First-principles data

We ran r2SCAN+rVV10 on one monolayer of SiGeS2 in the SnS structure type, oriented with Si,S above and Ge,S below (uniform polarization reversal at fixed lattice, s is the path length over all atoms) (remark: not checked against measurements) and found that its metal off-centering along the armchair direction at s = 1.77 Å is -0.27 Å, its metal off-centering along the armchair direction at s = 2.27 Å is -0.58 Å and its metal off-centering along the armchair direction at s = 2.65 Å is -0.78 Å.

We ran rev-vdW-DF2//r2SCAN+rVV10 on the reaction Hf(OiPr)2* + F* + iPrOH(g) → Hf(OiPr)3* + HF(g) at a top Hf atom (originally bonded to 6 F) on HfF4(100) (1.52 nm² cell) (remark: not checked against measurements; a state may be metastable) and found that its reaction energy of the ligand's uptake is 0.75 eV.

We ran rev-vdW-DF2 on the reaction SiH2I2* → SiH2I* + I* on Si-terminated PtSi(011) (axes b < a < c) precovered with 15.8 Si per nm² (1.58 nm² cell) (remark: not checked against measurements; the surface itself rearranges; the layer rearranges into a lower form than its reference; the search may have missed a lower arrangement of the layer) and found that its ΔE_rxn (species adsorbed separately) is -1.37 eV.

We ran DD-PBE0 on HSE06 geometries on S_O-Zr_Hf in m-HfO2 (charge -1, spin 1/2, on the O site with 3 Hf at a mean 2.08 Å, about C1 symmetry) and found that its summed spin population Σρ(Hf) is 0.23 electrons, its summed spin population Σρ(O) is 0.28 electrons, its summed spin population Σρ(S) is 0.02 electrons and its summed spin population Σρ(Zr) is 0.47 electrons.

When an ordered monolayer of the phosphonic acid C8H19O3P (R-PO(OH)2 → RPO3* + H2, R = octyl) on bare Ag(111) (3.97 molecules per nm², 2 per cell) is calculated with r2SCAN+rVV10 on rev-vdW-DF2 geometries (remark: not checked against measurements), the energy change per molecule on reaction of the gas with the uncoated surface (negative if energy is released) is -0.62 eV and the work function of the bare surface is 4.55 eV.

When the reaction SiH3N(CH3)2* → SiH2N(CH3)2* + H* on Si-terminated NbSi2(10-12) precovered with 13.7 Si per nm² (1.53 nm² cell) is calculated with optB88-vdW//rev-vdW-DF2 (remark: the same calculation in rev-vdW-DF2 missed its lab check on clean surfaces' barriers; the surface itself rearranges; the layer has a lower arrangement that the search missed; the barrier may be too high, as the path starts above the reactants' lowest state), the activation barrier relative to the adsorbed reactant is 1.01 eV.

We ran r2SCAN meta-GGA on interstitial Sb in amorphous Ta50Si20N30 (relaxed from the largest voids, mean over sites) (remark: this method missed its lab check; a learned potential made the glass; other atoms move most in some hops; single hops understate the barrier to diffusion) and found that its minimum migration energy for one hop is 1.94 eV.

We ran LAK on r2SCAN geometries on an O atom (bonded to 2 Ga and 1 Zn; 3.78 Å from the defect) at an O vacancy with one H 2.6 Å away (charge -1; as H on metal; the missing O was bonded to 3 Ga; the metals nearest to the vacant site are Ga at 1.4 Å, Ga at 1.6 Å, Ga at 2.2 Å, Ga at 3.4 Å and Zn at 3.4 Å) in a-GaZnO (Ga:Zn = 2:1) (remark: such values missed their lab check; a learned potential made the glass; metals trap two of the electrons) and found that its C_Q (e²qQ/h) of ¹⁷O is 4.76 MHz.

When W-site Al paired with a neighbouring Se vacancy in free-standing ML 2H-WSe2 is calculated with HSE06 hybrid DFT (remark: a lower bound, as the guest's own compounds aren't counted; not checked against measurements), the formation energy of the neutral defect, W-rich, relative to face-centred cubic Al is 3.43 eV and the formation energy of the neutral defect, Se-rich, relative to face-centred cubic Al is 2.46 eV.

We ran r2SCAN+rVV10 on the band of the antisymmetric C-H stretch of CH2 bonded to C and Zn (mixed with the antisymmetric C-H stretch of CH3 bonded to C; one mode per cell) at the reacting site before the step ZnEt* → Zn* + Et* (earlier: ZnEt2 dissociates at its bond to Et) on clean (111) surface of iridium (1.0 nm² cell) (remark: such values missed their lab check in r2SCAN+rVV10; noisy force constants) and found that its harmonic normal-mode frequency is 3078 cm-1, its anharmonic wavenumber estimated from a Morse potential is 2946 cm-1 and its harmonic band position after H → D exchange is 2279 cm-1.

We ran rev-vdW-DF2 on the elementary step SiH4(ads) → SiH3(ads) + H(ads) on PF3-precovered (2.9 nm⁻²) δ-Ni2Si(100) with Ni termination, indexed in the b < a < c setting (1.05 nm² cell) (remark: this method missed its lab check on clean surfaces' barriers) and found that its activation barrier relative to the adsorbed reactant is 0.02 eV, its TS energy vs. gas-phase reactant is -1.63 eV and its transition-state destabilisation relative to the clean surface, both energies referenced to the gas (positive = less stable) is -0.03 eV.

We ran HSE06 hybrid DFT on the point defect In_i in zinc-blende InP (net spin 0 μB at charge +3 and 1 μB at charge +2) and found that its triple donor level (3+/2+) above Ev is 0.62 eV and its triple donor level (3+/2+) below Ec is 0.73 eV.

When an O atom (bonded to 2 In and 2 Zn at 1.94 to 2.25 Å) in amorphous InGaZnO_x (In/Ga/Zn molar ratio 5/1/6) (defect-free, quenched sample 7) is calculated with LAK on r2SCAN geometries (remark: such values missed their lab check; a learned potential made the glass), the C_Q (e²qQ/h) of ¹⁷O is -3.16 MHz.

When a surface Al atom (bonded to 4 O; 2.4 Å below the adsorbate-free surface's top heavy atom) beside intact adsorbed ZnEt2 on clean a-Al2O3 slab (coverage 0.90 per nm²) is calculated with r2SCAN ΔSCF on r2SCAN+rVV10 geometries (remark: its lab check passed, but had no case like this; one small patch, and a learned potential made the glass; at best metastable, as a reacted form is lower; a bond of the surface opens), the ΔEB(Al 2p3/2) relative to the substrate line is 0.15 eV, the initial-state component of the Al 2p3/2 binding energy shift with respect to the substrate line is 0.14 eV and the ΔBE_final(Al 2p3/2) vs. substrate peak is 0.01 eV.

When the point defect Ir_Zr in monoclinic ZrO2 (#14) (charge +3, spin 2, about C1 symmetry, nucleus: O with 1 Ir at 1.88 Å and 2 Zr at 2.26 to 2.48 Å, 1.88 Å from the atom with the most spin) is calculated with HSE06 hybrid DFT, the site-projected net spin of p character (PAW sphere) is 0.322 electrons.

When Ga_Si-O_C in 4H-SiC (4H polytype, charge 0, spin 1/2, on the hexagonal site of Si and the quasi-cubic site of C, about C1 symmetry, nucleus: Si with 4 C at 1.88 to 1.89 Å, 2.9 Å from the atom with the most spin) is calculated with r2SCAN on HSE06 geometries (remark: the isotropic part lacks core polarization), the isotropic hyperfine interaction with the ²⁹Si nucleus is -32.7 MHz and the anisotropic part b of the silicon-29 hyperfine interaction (where A∥ = a + 2b) is -1.38 MHz.

When Si_In-Vac_Ga in CuAu-I ordered InGaAs2 (#115) (In and Ga in alternate (001) planes (the real alloy is mostly random), charge -2, atom: Si with 4 As at 2.36 to 2.44 Å, part of the defect) is calculated with HSE06 ΔSCF on r2SCAN geometries (remark: such values missed their lab check; one k-point can split like atoms by about 0.3 eV; the frozen core may make Si's shifts 10 to 20% too large), the ΔEB(Si 2p) relative to Si_Ga (q = +1) is -0.91 eV.

When atomic F on the Mo/Si-terminated tetragonal MoSi2(110) surface (the most weakly bound atom of an adsorbed layer of 5.6 F atoms/nm² (3 per cell), with the others left on the surface, most stable site) is calculated with rev-vdW-DF2, the F vibrational frequency (lowest of three modes, frozen lattice) is 92 cm-1, the middle of the three vibrational frequencies of F (host atoms fixed) is 101 cm-1 and the F vibrational frequency (highest of three modes, frozen lattice) is 546 cm-1.

When an ordered monolayer of the thiol C7H8S (R-SH → RS* + H*, R = benzyl, H* on a surface anion) on bare (101) surface of anatase TiO2 (5.17 molecules per nm², 2 per cell) is calculated with rev-vdW-DF2 (remark: this kind of calculation missed its lab check; such tilts were far too large; protons moved, so the layer isn't quite the equation's product), the tail tilt ⟨θ⟩ from the surface normal is 13.5 degrees.

We ran RPBE on r2SCAN+rVV10 geometries on a shorted capacitor of polar (Pca21) Hf0.5Zr0.5O2 (111) between Ru(0001) electrodes (6 cation planes thick, ordered alloy, hcp Ru strained to fit the film, abrupt single-domain model, polarization counted from cubic fluorite, with Nb in place of the metal of the electrode's first plane at its top interface, at the top electrode) (remark: the same calculation in r2SCAN+rVV10 missed its lab check; includes any change in the interface's bonding) and found that its electron barrier change ΔΦn upon polarization switching (away from the electrode minus toward it) is -0.24 eV.

When the gas-phase dissociative ionization e⁻ + BMe2(hfac) → BMe2 + hfac⁺ (rearranged) + 2 e⁻ (hfac: hexafluoroacetylacetonato) is calculated with B2GP-PLYP-D3(BJ)//ωB97X-D3(BJ) (remark: not checked against measurements), the minimum energy thermochemically required for the reaction at 0 K is 15.68 eV.

We ran r2SCAN-D4//ωB97X-D3(BJ) on the homogeneous gas-phase protolytic reaction between Ti(OH)I3 and H2O producing Ti(OH)2I2 and HI (remark: the same calculation in ωB97M-V missed its lab check on activation energies; a structure keeps a stray imaginary mode) and found that its enthalpy of the singlet transition state relative to the separated reactants at 298 K is 17.9 kJ/mol.

When the band of the torsion of OH bonded to Si (one mode per cell) at the reacting site after the step O-H* + HfCp2Cl2 → O-Hf(C5H5)2Cl* + HCl on α-cristobalite SiO2(101) surface with 4.9 single silanol groups per nm² (1.6 nm² cell) is calculated with DFT (PBEsol) (remark: not checked against measurements; the product may have lower forms; less sure, as it couples to atoms that were held), the infrared intensity I⊥ (per cell, field perpendicular to the surface plane) is 2.6 km/mol.

We ran transition-state theory on r2SCAN+rVV10 on the reaction OH* → O* + H* (decomposition of an adsorbed fragment; the group's H moves to a surface Si atom that is two bonds from its site, and its O atom bonds to a surface Ge atom that is bonded to its site) at the two atoms of one dimer (Si-OH and Si-H) on otherwise clean Si0.5Ge0.5(001)-2×1 with its in-plane lattice constant fixed to that of Si (strain −2.0%) (2.36 nm² cell) (remark: this method missed its lab check on barriers; one random arrangement of the alloy) and found that its log10 of the rate coefficient for crossing the barrier, in s⁻¹, at 400 °C is 2.0, its log10 of the rate coefficient for crossing the barrier, in s⁻¹, at 600 °C is 4.4, its log10 of the rate coefficient for crossing the barrier, in s⁻¹, at 800 °C is 6.0 and its log10 of the rate coefficient for crossing the barrier, in s⁻¹, at 1000 °C is 7.0.